Within r2SCAN, a CuInP2S6 single layer adopting the CuInP2S6-type lattice (biaxial strain ε = -4%, zero polar displacement, lattice fixed to that of the polar phase) (remark: not checked against measurements) is found to have an energy relative to the polar form of 148.00 meV per 10-atom cell.